Simulation summary

Calculations on ordered InTe₀.₂₅Se₀.₂₅S₀.₅ (space group #1) (Cm chemical order, 60% hetero-pairs) with HSE06+D3 yield a unit cell dimension a of 4.027 angstrom, a lattice parameter b of 6.937 angstrom, a c-axis length of 8.922 angstrom, a volumetric mass density of 5.019 g/cm^3 and a mean NN distance of 2.578 angstrom. Calculations on Lu₂S₂Te (space group #164) with DFT-PBEsol yield a formation energy from the elements of -1.76 eV per atom. With DFT-PBEsol, we obtain for NpNi₂Ge₂ (space group #123) (+0.5% uniaxial strain parallel to [001]) (remark: doubtful: the reference from which the result counts may be unsound) an energy relative to the unstrained structure of -2.117 meV/atom. With DFT-PBEsol, we obtain for Fe₅Pt₃ (space group #119) (at 3 GPa) a ΔV/V0 of -1.493 %. Calculations on Ta₄Ti₅ (space group #139) with SG4 yield a formation energy from the elements of 0.09 eV per atom. With DFT-PBEsol, we obtain for Ti2WAl2 (space group C2/m) (+1.2% biaxial strain in the (001) plane) a V/N of 15.9 A^3/atom. Calculations on HfZrTaO₆ (space group #63) with MVS yield an electronic density of states near the Fermi level (within about 0.4 eV) of 0.542 states/eV per atom. With rev-vdW-DF2, we obtain for ordered Ga₀.₈₇₅Al₀.₁₂₅Te₀.₂₅Se₀.₇₅ (space group #156) (-2% uniaxial strain parallel to [1-100]) an electron effective mass m* of 0.39 m_e. With DFT (r2SCAN), we obtain for Ag2CdSnSe4 (space group I-4) a volumetric mass density of 5.641 g/cm^3 and a mean NN distance of 2.597 angstrom. In experiments on Ag2CdSnSe4 (orthorhombic, Cmc21), the density is 5.821 g/cm³ (calculated from X-ray cell). With DFT (r2SCAN), we obtain for WMo2 (space group P-1) (at 15 GPa) an electronic density of states near the Fermi level (within about 0.2 eV) of 0.505 states/eV per atom. With DFT-PBEsol, we obtain for Nb5Ir (space group C2/m) a bulk modulus of 217 GPa. With DFT-PBEsol, we obtain for Sc₄In₃N₇ (space group #107) a formation energy from the elements of -1.10 eV per atom. With r2SCAN+rVV10, we obtain for MgFeSn₂O₆ (space group #146) a net magnetization of 0.41 Bohr magnetons per atom. Calculations on ordered Hg₀.₃₇₅Zn₀.₆₂₅S₀.₇₅Te₀.₂₅ (space group #156) with hybrid DFT (HSE06) yield an electron effective mass m* of 0.13 m_e. With HSE06+D3(BJ), we obtain for C₄H₈N₁₀O₈ (space group #2) (under biaxial strain of +1.6% in the (010) plane) (remark: doubtful) a directionally averaged hole effective mass (harmonic mean) of 8.715 m_e. Calculations on LaY₅Sb₆ (space group #12) ([100]–[010] shear strain: +3%) with DFT (r2SCAN) yield a calculated band gap Eg of 0.00 eV.